Within HSEsol, of the electrons alone, at long wavelengths, Al<sub>3</sub>BeAs<sub>3</sub>S in Pmn2<sub>1</sub>, no. 31 is found to have a birefringence of 0.052 and an index of refraction (n) of 2.744.
Within r²SCANh, of the electrons alone, at long wavelengths, Ti<sub>2</sub>ZrZn<sub>3</sub>N<sub>6</sub> in P31m, no. 157 is found to have a birefringence of 0.378 and an index of refraction (n) of 2.946.
Within r²SCANh, of the electrons alone, at long wavelengths, Na3AgAu2Se3 in C2/m is found to have a birefringence of 0.532 and an index of refraction (n) of 2.166.
delafossite AgInO2 in R-3m was studied in r²SCAN, of the electrons alone, at long wavelengths, where its birefringence equals 0.073 and its index of refraction (n) equals 2.254.